compound & space group & lab value & functional & result \\
\hline
TlC2O2 & C2/m, monoclinic & - & r²SCAN & mass density 5.32 g/cc; cohesive energy per atom 5.26 eV/atom \\
NaLiSiS3 & Cc, monoclinic & - & r²SCAN & mass density 1.97 g/cc; cohesive energy per atom 3.88 eV/atom \\
rhombohedral KAsF6 & - & - & r²SCAN & mass density 3.07 g/cc; E_hull (compound itself excluded from the hull) 17 meV/atom; cohesive energy per atom 3.75 eV/atom \\
Sr2Ni5Si3 & Ibam, orthorhombic & - & r2SCAN+rVV10 & mass density 5.78 g/cc; E_hull (compound itself excluded from the hull) 163 meV/atom; cohesive energy per atom 4.67 eV/atom; total DOS at the Fermi energy 0.73 per eV per atom \\
Cs2UO4 & I4/mmm, tetragonal & density 6.59 g/cm³ (ceramic, 298 K, theoretical density from X-ray lattice parameters, spark plasma sintered sample, powder XRD) & r²SCAN & mass density 6.49 g/cc; E_hull (compound itself excluded from the hull) -107 meV/atom; cohesive energy per atom 5.44 eV/atom \\
LaTa2O5N & P4/mmm, tetragonal & - & r²SCAN & mass density 7.88 g/cc; E_hull (compound itself excluded from the hull) 104 meV/atom; cohesive energy per atom 7.28 eV/atom \\
In2AlAsTe3 & Pm, monoclinic & - & PBE & mass density 5.04 g/cc; E_hull (compound itself excluded from the hull) 34 meV/atom; cohesive energy per atom 2.94 eV/atom; total DOS at the Fermi energy 0.01 per eV per atom \\
SnGeO3 & R-3, rhombohedral & - & r2SCAN+rVV10 & mass density 5.43 g/cc; E_hull (compound itself excluded from the hull) 20 meV/atom; cohesive energy per atom 4.90 eV/atom \\
Ta3Al5C2 & P-3m1, trigonal & - & r²SCAN & mass density 7.85 g/cc; E_hull (compound itself excluded from the hull) 147 meV/atom; cohesive energy per atom 6.01 eV/atom; total DOS at the Fermi energy 0.32 per eV per atom \\
Y3Tc3Ga8 & Immm, orthorhombic & - & r²SCAN & mass density 7.45 g/cc; E_hull (compound itself excluded from the hull) 57 meV/atom; cohesive energy per atom 4.38 eV/atom; total DOS at the Fermi energy 0.44 per eV per atom \\
K3NbWO7 & Cmc21, orthorhombic & - & r2SCAN+rVV10 & mass density 5.00 g/cc; E_hull (compound itself excluded from the hull) 21 meV/atom; cohesive energy per atom 5.71 eV/atom \\
Sc(NH2)3 & P-1 & - & r2SCAN+D3 & mass density 1.61 g/cc; E_hull (compound itself excluded from the hull) 58 meV/atom \\